We ran MACE-MPA-0 (machine-learned potential) on TiNbNO3 (P21) and found that its formation energy is -2.4 eV per atom.

We ran PBE+U on Rb$_2$AuVF$_8$ (No. 71) and found that its formation energy is -2.5 eV per atom.

We ran DFT-PBE on Sn3ReS6Se2 (P3m1) (remark: doubtful: it includes the strain energy of another functional's geometry) and found that its formation energy is 0.0 eV per atom.

When TaNbN$_2$ (No. 187) (P-6m2 chemical order, 62% hetero-pairs) is calculated with SevenNet-l3i5 (machine-learned potential), the formation energy is -1.1 eV per atom.

When Ag$_3$Ni$_3$In$_2$Sb$_2$ (No. 25) is calculated with DFT (LDA), the formation energy is 0.1 eV per atom.

When Ti$_5$C$_2$N$_3$ (No. 166) is calculated with DFT-PBEsol, the formation energy is -1.6 eV per atom.

When Zr4Nb2C3N3 (P3m1) is calculated with TPSS (remark: doubtful: it includes the strain energy of another functional's geometry), the formation energy is -1.3 eV per atom.

We ran DFT-r2SCAN on Ti$_4$CN$_2$ (No. 139) and found that its formation energy is -1.5 eV per atom.

We ran DFT-PBE on ZrV$_6$Sb$_6$ (No. 191) and found that its formation energy is -0.2 eV per atom.

When MgAgCd$_2$ (No. 225) is calculated with PET-OMat-S (machine-learned potential), the formation energy is -0.1 eV per atom.

We ran PW91 on AgAuSn$_8$ (No. 21) and found that its formation energy is 0.0 eV per atom.

When Ge$_2$Al$_2$S$_5$ (No. 164) is calculated with r2SCAN+rVV10 (remark: doubtful: it includes the strain energy of another functional's geometry), the formation energy is -0.7 eV per atom.

When Hf3TiO8 (P-4m2) is calculated with DFT-PBE, the formation energy is -3.2 eV per atom.

We ran PW91 on Li$_2$AuSn (No. 216) and found that its formation energy is -0.6 eV per atom.

When Ti$_4$VCN$_4$ (No. 160) is calculated with DFT-PBE, the formation energy is -1.5 eV per atom.

When CaGe$_2$ (No. 164) is calculated with PBE+D3(BJ), the formation energy is -0.5 eV per atom.